Simulation summary

[r2SCAN on r2SCAN+rVV10 geometries] free-standing (110) slab of polar orthorhombic (Pca21) HfO₂ with 8 cation layers, c-axis polarization, 5 H₂O added to each side of the slab, in-plane cell area 36 Å² (remark: the same calculation in r2SCAN+rVV10 missed its lab check): surface energy σ (mean of both faces, relative to the crystal and free H2O at 0 K) = -0.9 J/m2, E_ads per H₂O on the clean slab (negative if exothermic) = -1.241 eV